- monoclinic Pb6SeTe5 [C2/m]: PET-OMAD-S (machine-learned potential) formation energy from the elements -0.4 eV per atom
- tetragonal EuIn2O4I [P4/mmm]: DFT-r2SCAN formation energy from the elements -1.9 eV per atom
- InB4NP4 [R3m]: DFT-PBEsol formation energy from the elements -0.3 eV per atom
- tetragonal Mn2CuGe [P4/mmm]: DFT-r2SCAN formation energy from the elements -0.1 eV per atom
- orthorhombic Mn2CoB2 [Cmmm]: optB88-vdW (remark: doubtful: it includes the strain energy of another functional's geometry) formation energy from the elements -0.3 eV per atom
- orthorhombic VNb [Cmmm]: PET-OMAD-S (machine-learned potential) formation energy from the elements 0.1 eV per atom
- rhombohedral In7P3Bi2Sb2 [R3m]: DFT-r2SCAN formation energy from the elements -0.2 eV per atom
- rhombohedral Li4RaSb2 [R-3m]: DFT-HSE06 formation energy from the elements -0.9 eV per atom
- tetragonal Zr4RhIn [P4/mmm]: DFT (LDA) formation energy from the elements -0.4 eV per atom
- hexagonal BaAu2 [P6/mmm]: PBEsol+SOC formation energy from the elements -0.7 eV per atom
- tetragonal Ga4PAs2Sb [I-42m]: DFT-PBEsol formation energy from the elements -0.3 eV per atom
- monoclinic gallium(III) selenide (Ga2Se3) [Cm]: PET-MAD-S 1.6 (machine-learned potential) formation energy from the elements -0.7 eV per atom [measured: Ga2Se3 (phase not stated): formation enthalpy = -406 kJ/mol (298 K, emf cell)]